| compound | symmetry | case | theory | remark | result |
|---|---|---|---|---|---|
| (11-20)-oriented Ge3Si surface | P3m1 | H-terminated 6.0 Å slab | GGA-PBE | - | VBM depth below vacuum 5.0 eV |
| GeO4Sn | Cmmm | - | HSE06@PBE | - | computed lowest direct band-gap energy E_dir 2.803 eV |
| CsMn2P2 | I4/mmm | neutral Mn vacancy, 25-atom cell | DFT-LDA | - | density of states N(E) averaged over approximately EF ± 0.4 eV 0.776 states/eV per atom; degree of spin polarisation around EF -38.84 %; total magnetic moment per cell 13.73 Bohr magnetons; maximum spin magnetic moment on a single atom 1.566 Bohr magnetons |
| Se6Sn2Ti | - | As_Se center (next to 3 Sn) in a sheet, 1 out of 18 | GGA-PBEsol | - | unit cell dimension a 3.660 Å; lattice constant b 19.56 Å; thickness between the outermost atoms 3.415 Å; mean distance between the dopant and its 3 nearest neighbours 2.681 Å; relative change in area per atom -0.621 % |
| In5Th3 | Cmcm | - | r²SCAN | - | unit cell dimension a 10.31 Å; lattice constant b 8.281 Å; c lattice constant 10.41 Å |
| AlInN5Sc3 | Imm2 | - | GGA-PBEsol | doubtful | electron band mass 0.39 m_0 |
| NbWS4 | Cm | sheet, 2 layers | PBE+D3(BJ) | - | mean nearest-neighbour distance 2.419 Å; thickness between the outermost atoms 9.076 Å; average layer-to-layer distance 5.918 Å |
| Al3As8Ga3In2 | C2 | - | SCAN | - | electron band mass 0.07 m_0 |
| GeSi7 | Pm | V_Si^{0} center (site 4 of 7), supercell size: 32 atoms | GGA-PBEsol | - | average nearest-neighbor outward relaxation at the defect site -0.475 Å; maximum host-atom displacement Δr_max 1.176 Å |
| α-PbF2 | Pnma | (010) surface, 3.9 Å film | DFT-LDA | - | electron affinity (EA) 2.5 eV |
| copper (Cu) | - | (1 1 0) facet, slab thickness = 3.8 Å | LDA (VWN) | doubtful | density of states N(E) averaged over approximately EF ± 0.2 eV 0.360 states/eV per atom |
| Sn3ZnO4 | Pmm2 | sheet, 1 layer | r2SCAN+D3(BJ) | - | ΔEf -1.3 eV/atom |
| (0 0 1)-oriented C49 hafnium digermanide surface | - | slab thickness = 7.4 Å | r²SCAN | - | density of states N(E) averaged over approximately EF ± 0.2 eV 0.324 states/eV per atom |
| (11-20)-oriented Li2NbO6Ta surface | R-3 | slab thickness = 7.7 Å | GGA-PBEsol | - | VBM depth below vacuum 7.0 eV |
| FeCo2NiB2 | Fmm2 | (110) surface, 7.2 Å film | BLYP | - | computed band-gap energy 0.0 eV |
| InSr3 | Fm-3m | - | r2SCAN+rVV10 | - | density of states N(E) averaged over approximately EF ± 0.4 eV 0.648 states/eV per atom |